First-principles data

Within r2SCAN+rVV10 shifted to the HSE06 gap, orthorhombic thallium gadolinium manganese selenide (TlGdMnSe₃) [Cmcm] is found to have a refractive index at 589 nm (along a) of 2.97, a refractive index at 589 nm (along b) of 2.79 and a refractive index at 589 nm (along c) of 2.95.
rhombohedral U₃Pt₄ intermetallic [R-3] was studied in r2SCAN meta-GGA, where its volume equals 21 Å³/atom.